Computed values

SrRuO3 (R-3c)
functional: DFT-HSE06
near-Fermi-level density of states (DOS, window half-width ≈ 0.4 eV): 0.194 states/eV per atom
spin polarization near the Fermi level: -99.73 %
largest single-site spin moment (m_max): 1.276 μ_B
experiment: SrRuO3 (perovskite, Pnma): ordered moment 1.4 μB (for Ru, neutron diffraction)

BaMgAsH (P4/nmm)
functional: DFT-PBEsol
harmonic average of the effective mass of holes over crystal directions: 0.408 m₀
G_Hill: 26.09 GPa
isotropic Young's modulus in the Voigt–Reuss–Hill (VRH) scheme: 63.94 GPa
C11: 94.59 GPa
C12: 15.00 GPa